DFT results

| Formula | Symmetry | System | Method | Remark | Result |
|---|---|---|---|---|---|
| TiPdSi2 | Pmn21 | (100) surface, 5.9 Å film | vdW-DF | doubtful: it includes the strain energy of another functional's geometry | surface energy 1.0 J/m^2 |
| PbF4 | I4/mmm | sheet, 2 layers | LDA | - | E_vac − E_CBM 8.4 eV |
| Ba2ZnMoO6 | Fm-3m | (110) surface, 8.7 Å film | PBE | - | ionization potential 5.4 eV |
| TiNbB2 | Amm2 | (010) surface, 4.9 Å film | MACE-MPA-0 (machine-learned potential) | - | surface energy 3.3 J/m^2 |